CrTiCN (R3m), at 7.5 GPa
functional: HSE06
remark: without LO-TO splitting
highest zone-center phonon: 737 cm-1

ZrWS2Te2 (P3m1), at 6 GPa
functional: rVV10
remark: without LO-TO splitting
highest zone-center phonon: 383 cm-1

Cs3SbTe3 (R3m)
functional: PBEsol
remark: without LO-TO splitting
highest zone-center phonon: 166 cm-1

NiAgIn4 (P4/mmm)
functional: PBEsol
remark: without LO-TO splitting
highest zone-center phonon: 188 cm-1

ordered Zr0.5Hf0.5N (Pmmn)
functional: r2SCAN
remark: without LO-TO splitting
highest zone-center phonon: 531 cm-1

wurtzite MgTe, +4.5% shear strain between [11-20] and [1-100]
functional: r2SCAN
remark: without LO-TO splitting
highest zone-center phonon: 265 cm-1

Li5Pd (P-62m), on the lattice of Mg5Pd
functional: HSE06
remark: without LO-TO splitting
highest zone-center phonon: 369 cm-1

CsSnCl3 (I4/mcm), on the lattice of CsSnBr3
functional: r2SCAN
remark: without LO-TO splitting
highest zone-center phonon: 201 cm-1